Calculated properties

Task: estimate the r2SCAN result for Ru dopant at the fcc-Cu Σ17[001](410) STGB (area per solute atom of 0.79 nm²) (remark: this method missed its lab check).
Answer: segregation energy from a substitutional site in bulk Cu (negative if bound) (most stable site) -0.29 eV